rev-vdW-DF2 run on splitting of RuCl₂(CO)₂* into co-products RuCl₂(CO)* and CO* on the (0001) face of ruthenium finished: dTS(Ru-C), breaking bond = 3.18 angstrom, abs(ν_imag) at the TS, rigid slab = 117 cm^-1, q_Bader(ads) at the TS = -1.19 e, ZPE difference between transition state and initial state = -0.03 eV